According to r2SCAN+rVV10, Y6IrTe2 (P-62m) has a net magnetic moment μ of 0.08 μB per atom. At the r²SCAN level, orthorhombic Y3ScS4 (Cmmm) shows a ρλ product along the least favorable axis of 10.9 ×10⁻¹⁶ Ω m². At the r2SCAN+rVV10 shifted to the HSE06 gap level, rhombohedral UHSI (R3m) shows a refractive index in the long-wavelength limit of 2.47, a high-frequency dielectric constant of 6.08, a real refractive index (589 nm) of 2.67, a Δn (long-wavelength limit) of 0.249, a Δn(589 nm) of 0.412 and a lowest photon energy with direct absorption coefficient α_dir ≥ 1 μm⁻¹ of 2.67 eV. According to r²SCAN, rhombohedral MgZr3Co4 (R-3m) has a colour parameter L* of 76, a CIELAB a* of 0.00, a CIELAB b* (+ yellow, − blue) of -2 and a chroma C* of 2. According to r²SCAN, tetragonal Y4Rh3Ag (P4/mmm) has an yttrium 4d occupation number per atom of 2.0, a DOS-weighted average of E − EF over occupied Y 4d states of -2.39 eV, a rhodium 4d occupation number per atom of 8.4, a DOS-weighted average of E − EF over occupied Rh 4d states of -2.50 eV, a silver 4d occupation number per atom of 9.7 and a DOS-weighted average of E − EF over occupied Ag 4d states of -5.24 eV. According to r²SCAN, triclinic Y2Cu(SO4)2(TeO3)2 (P-1) has a hole effective mass mh* at 11° from [010] of 46 m_e. At the r2SCAN+rVV10 level, orthorhombic Ba2BiFeSe5 (Pnma) shows a bulk modulus of 33 GPa. According to r2SCAN+rVV10, monoclinic ZrNbSe4 (C2/m) has a mean imaginary part of the interband dielectric function from 800 to 2500 nm of 8.8.